First-principles data

| formula | case | functional | remark | result |
|---|---|---|---|---|
| aqueous cleavage of the Zn-O bond of Zn(OH)(H2O)2-OZn(OH)(H2O)2 (a cluster model of an oxide of In, Ga, Zn or Sn, such as IGZO or ITO) by two HF | 3 further explicit waters, etchant at 1 mol/L, its parts already together, a path on which the metal first binds the new group | LC-ωPBE-D3(BJ)/SMD//B3LYP-D4 | this method missed its lab check; includes the metal's uptake of water; the metal may hold too few waters; forms with a further bridge, which can be much lower, were left out | Gibbs energy of the Zn–F bond-forming transition state (TS2) at 25 °C measured from the reactants at infinite separation -39.6 kJ mol⁻¹; G(INT2) − G(separated reactants) at 25 °C (bond intact, new non-aqua ligand on the metal) -67.8 kJ mol⁻¹; Gibbs energy ΔG of transition state 3 (hydrogen transfer step) with respect to infinitely separated reactants at 25 °C -45.6 kJ mol⁻¹ |
| HCl etching of the Sn-O bond of the Sn(OH)3-OIn(OH)2(H2O) cluster (model of an In, Ga, Zn or Sn oxide, e.g. IGZO or ITO) in water | 3 further explicit waters, etchant at 1 mol/L, its parts already together, a path on which the metal first binds the new group | LC-ωPBE-D3(BJ)/SMD//B3LYP-D4 | this method missed its lab check; includes the metal's uptake of water; the metal may hold too few waters; forms with a further bridge, which can be much lower, were left out | ΔG of TS2 vs. separated reactants (Sn–O cleavage, 25 °C) -91.4 kJ mol⁻¹; ΔG(separated reactants → product complex) at 25 °C -110.3 kJ mol⁻¹ |
| aqueous Si-Br hydrolysis on post-halogen-etch Si (Si(SiH3)3-Br cluster) with H3O⁺ as the acid | 2 further explicit waters, etchant at 1 mol/L, associative path | r2SCAN-D4/SMD//B3LYP-D4 | this method missed its lab check; no saddle was found, so a constrained structure stands in for it; probably too high, as the hydronium must stay beside the bond | ΔG of TS2 vs. separated reactants (Si–Br cleavage, 25 °C) 85.7 kJ mol⁻¹ |
| aqueous cleavage of the Si-N bond of Si(NHSiH3)F2-NHSiH3 (a cluster model of silicon nitride) by the HO2⁻ anion with its O-O bond intact | 3 further explicit waters, etchant at 1 mol/L, associative path | r2SCAN-D4/SMD//B3LYP-D4 | this method missed its lab check; in ωB97M-V/SMD it lies below a neighboring minimum, so is no barrier from that side | relative Gibbs energy of TS2 (hydrogen transfer, 25 °C, separated reactants as zero) -11.5 kJ mol⁻¹ |
| Ge–O bond cleavage in Ge(OH)3-OSiH3 (a cluster model of SiGe oxide) by aqueous OH⁻ | 4 further explicit waters, etchant at 1 mol/L, associative path | ωB97M-V/C-PCM//B3LYP-D4 | this method missed its lab check; in ωB97M-V/SMD it lies below a neighboring minimum, so is no barrier from that side | relative Gibbs energy of TS2 (hydrogen transfer, 25 °C, separated reactants as zero) -0.8 kJ mol⁻¹ |
| the aqueous cleavage of the Si-O bond of SiF3-OSiH3 (a cluster model of SiO2) by HF | no further explicit waters, etchant at 1 mol/L, associative path | LC-ωPBE-D3(BJ)/SMD//B3LYP-D4 | this method missed its lab check; no saddle was found, so a constrained structure stands in for it; in ωB97M-V/SMD it lies below a neighboring minimum, so is no barrier from that side | ΔG of TS2 vs. separated reactants (Si–O cleavage, 25 °C) 22.6 kJ mol⁻¹ |
| H3PO4 attack on a Ge(OH)3-OGe(OH)3 cluster representing GeO2 with Ge–O bond rupture in aqueous medium | 1 further explicit water, etchant at 1 mol/L, associative path | LC-ωPBE-D3(BJ)/SMD//B3LYP-D4 | this method missed its lab check; in ωB97M-V/SMD it lies below a neighboring minimum, so is no barrier from that side | relative Gibbs energy of TS2 (hydrogen transfer, 25 °C, separated reactants as zero) 11.0 kJ mol⁻¹; relative Gibbs energy of TS4 (Ge-O bond breaking, 25 °C, separated reactants set to zero) 24.6 kJ mol⁻¹ |
| wet-etch step in which aqueous F⁻ breaks the Si-Cl bond of Si(SiH3)3-Cl (a model cluster for silicon previously etched with a halogen) | 3 further explicit waters, etchant at 1 mol/L, associative path | ωB97M-V/SMD//B3LYP-D4 | this method missed its lab check; no saddle was found, so a constrained structure stands in for it | ΔG of TS2 vs. separated reactants (Si–Cl cleavage, 25 °C) -23.5 kJ mol⁻¹ |
| aqueous oxidation of the Si-H bond of Si-H on the dimer of a nine-atom cage cut from Si(100) and capped with H (a cluster model of silicon) by H2O2 with NH3 | 3 further explicit waters, etchant at 1 mol/L, its parts already together, multistep oxidation | ωB97M-V/C-PCM//B3LYP-D4 | this method missed its lab check; probably too high, as this functional overestimates saddles with a long O-O bond | G_rel of TS2 (H–O formation, Si–H and O–O scission, 25 °C, zero at isolated reactants) 122.8 kJ mol⁻¹ |
| HF attack on a Ti(OH)F2-OTi(OH)3 cluster representing TiO2 with Ti–O bond rupture in aqueous medium | 3 further explicit waters, etchant at 1 mol/L, a path on which the metal first binds the new group | LC-ωPBE-D3(BJ)/SMD//B3LYP-D4 | this method missed its lab check; no saddle was found, so a constrained structure stands in for it; includes the metal's uptake of water; the metal may hold too few waters; forms with a further bridge, which can be much lower, were left out | ΔG of TS2 vs. separated reactants (Ti–O cleavage, 25 °C) -3.2 kJ mol⁻¹ |
| the aqueous cleavage of the Si-N bond of Si(NH2)3-NH2 (a cluster model of silicon nitride) by OH⁻ | 4 further explicit waters, etchant at 1 mol/L, associative path | PBE0-D3(BJ)/SMD//B3LYP-D4 | this method missed its lab check; in ωB97M-V/SMD it lies below a neighboring minimum, so is no barrier from that side | relative Gibbs energy of TS2 (hydrogen transfer, 25 °C, separated reactants as zero) 30.8 kJ mol⁻¹ |
| the aqueous cleavage of the Si-Cl bond of Si(SiH3)3-Cl (a cluster model of silicon after a halogen's etch) by HF2⁻ | 3 further explicit waters, etchant at 1 mol/L, associative path | ωB97M-V/C-PCM//B3LYP-D4 | this method missed its lab check; no saddle was found, so a constrained structure stands in for it | ΔG of TS2 vs. separated reactants (Si–Cl cleavage, 25 °C) -15.5 kJ mol⁻¹ |